First-principles data

compound; method; remark; bond strength (BDE, 0 K) [eV]
gas-phase dissociation Ga(NEtMe)2 → Ga(NEtMe) + NEtMe; PBE0-D3(BJ)//ωB97X-D3(BJ); not checked against measurements; 0.98
the gas-phase dissociation Mo(MeCp) → Mo + MeCp; ωB97M-V//ωB97X-D3(BJ); not checked against measurements; 2.23
the gas-phase dissociation GaH(OMe)2 → Ga(OMe)2 + H; B2GP-PLYP-D3(BJ)//ωB97X-D3(BJ); not checked against measurements; 3.33
gas-phase dissociation AlMe(OMe) → Al(OMe) + CH3; CCSD(T)//ωB97X-D3(BJ); not checked against measurements; 1.33